| Formula | Space group | Functional | Result |
|---|---|---|---|
| Hf4MnSb2 | I4/mcm | r²SCAN+DMFT at 600 K with a fixed double counting | magnetic ions' share of the states at the poorer edge of the gap by DMFT, taken as 0 if there is no gap or a wide band sets it 0.00 % |
| MnNb2N3 | P6322 | r²SCAN | largest atomic moment 3.91 μB; magnetisation 0.00 T; size of the spin polarisation at Fermi level 43 %; lead of parallel spins over the best other order -103 meV per magnetic atom |
| TaV2In | P4/mmm | r²SCAN | largest atomic moment 1.98 μB; magnetisation 0.00 T; size of the spin polarisation at Fermi level 0.00 %; lead of parallel spins over the best other order -181 meV per magnetic atom |
| PbSc2O2 | I4/mmm | r²SCAN | energy of formation -2.68 eV/atom |
| VPd5Se | P4/mmm | r²SCAN | shear modulus 49 GPa; Young's modulus 132 GPa |
| Ti3Ag2Ge3 | P21/c | r²SCAN | net moment 0.00 μB/atom |
| InTiIrO5 | P-1 | r²SCAN+U | energy of formation -2.03 eV/atom |
| Ag4PtSe3 | C2/c | r²SCAN+rVV10 | density 9.16 g/cm³; energy above competing phases 43 meV/atom; cohesive energy 3.53 eV/atom |